DFT results

RPBE on r²SCAN geometries predicts that Ir at an W site in a-W36Si14N50 (site-averaged) (remark: not checked against measurements; a learned potential made the glass; some hops don't start from their lowest state; some hops end in hardly any well; only 2 sites gave a value; sites were chosen for an easy hop of the host's atom) has an activation energy of the vacancy hop relative to that of W itself (difference in barriers minus vacancy binding) of -0.02 eV.